- LiLa4AuO8 (Cmmm): r²SCAN high-frequency dielectric constant ε_∞ 4.50, ε_ionic 14.5, optical refractive index 2.12, Δn 0.126, R (below E_g) 0.129, electronic part of the polarisability (α_el) 26.6 Å³ per formula unit